DFT results

crystal	space group	system	functional	remark	result	expt.
titanium disulfide	-	atomically thin sheet, lattice parameters set to TiSe$_{2}$ values	PBE	-	ionisation energy 6.1 eV	-
GeSiO4	C2	-	rSCAN	doubtful	direction-averaged hole mass m$_{h}$ (harmonic mean) 4.375 m₀	-
2H-silicon carbide	-	uniaxial [1$\bar{1}$00] strain of -2%	PBE	-	static k value 10	SiC (4H, P63mc): static permittivity 10 (298 K, undoped)
PbZnSe$_{2}$	P$\bar{6}$m2, no. 187	-	rev-vdW-DF2	-	E$_{form}$ -0.4 eV atom⁻¹	-
Ga$_{4}$P$_{2}$AsSb	Pmm2, no. 25	-	r2SCAN0	-	calculated bandgap energy 2.0 eV	-
GeSiCSn	P3m1	-	revPBE	-	density of states within about 0.2 eV of the Fermi energy 0.219 states/eV per atom	-
K2NiF4-type strontium orthostannate	I4/mmm, no. 139	-	r2SCAN	-	electron band mass 0.36 m₀	-
SrHfO3	Imma	-	HSE06@PBE	-	calculated bandgap energy 5.9 eV	SrHfO3 (cubic perovskite, Pm-3m): band gap 6.1 eV